Task: estimate the HSE06 + spin-orbit coupling result for InAs0.6875P0.25Sb0.0625/GaSb on GaSb(001).
Answer: ΔE$_c$ (second layer relative to the first layer) 0.774 eV, ΔE$_v$ (first layer relative to the second layer) -0.549 eV, calculated bandgap of the first layer 0.364 eV and calculated bandgap of the second layer 0.589 eV

Task: estimate the a dielectric-dependent hybrid + spin-orbit coupling result for KNbO3/SrTiO3 on KNbO3(001) (remark: this method failed a lab check: barrier for electrons).
Answer: ΔE$_c$ (second layer relative to the first layer) 0.635 eV

Q: What does HSE06 + spin-orbit coupling give for an InGaAs (37.5% In)/Al$_{0.125}$Ga$_{0.875}$As$_{0.3125}$Sb$_{0.6875}$ heterostructure on a (001) InP substrate?
A: The ΔE$_c$ (second layer relative to the first layer) is 0.612 eV, the ΔE$_v$ (first layer relative to the second layer) is -0.472 eV, the calculated bandgap of the first layer is 0.602 eV and the calculated bandgap of the second layer is 0.741 eV.

Q: What does HSE06 + spin-orbit coupling give for an Al$_{0.25}$Ga$_{0.75}$As$_{0.5}$P$_{0.5}$/InAlAs (25% In) heterostructure on a (001) GaAs substrate?
A: The ΔE$_c$ (second layer relative to the first layer) is -0.035 eV, the ΔE$_v$ (first layer relative to the second layer) is 0.018 eV, the calculated bandgap of the first layer is 1.807 eV and the calculated bandgap of the second layer is 1.791 eV.

Q: What does HSE06 + spin-orbit coupling give for an In$_{0.5}$Al$_{0.1875}$Ga$_{0.3125}$As$_{0.5}$P$_{0.5}$/In$_{0.0625}$Al$_{0.125}$Ga$_{0.8125}$P heterostructure on a (001) GaAs substrate?
A: The ΔE$_c$ (second layer relative to the first layer) is 0.006 eV, the ΔE$_v$ (first layer relative to the second layer) is 0.133 eV, the calculated bandgap of the first layer is 1.579 eV and the calculated bandgap of the second layer is 1.718 eV.

Q: What does a dielectric-dependent hybrid + spin-orbit coupling give for a PbHfO$_3$/KTa$_{0.5}$Nb$_{0.5}$O$_3$ heterostructure on a (001) KTa$_{0.5}$Nb$_{0.5}$O$_3$ substrate (remark: this method failed a lab check: barrier for electrons)?
A: The ΔE$_c$ (second layer relative to the first layer) is -0.577 eV.

Q: What does HSE06 + spin-orbit coupling give for GaAs/AlAs0.8125P0.1875 on GaAs(110)?
A: The ΔE$_c$ (second layer relative to the first layer) is 0.024 eV, the ΔE$_v$ (first layer relative to the second layer) is 0.658 eV, the calculated bandgap of the first layer is 1.304 eV and the calculated bandgap of the second layer is 1.986 eV.

Q: What does HSE06 + spin-orbit coupling give for an In$_{0.75}$Al$_{0.25}$As$_{0.4375}$P$_{0.5625}$/InP heterostructure on a (001) InP substrate?
A: The ΔE$_c$ (second layer relative to the first layer) is -0.128 eV, the ΔE$_v$ (first layer relative to the second layer) is 0.097 eV, the calculated bandgap of the first layer is 1.415 eV and the calculated bandgap of the second layer is 1.384 eV.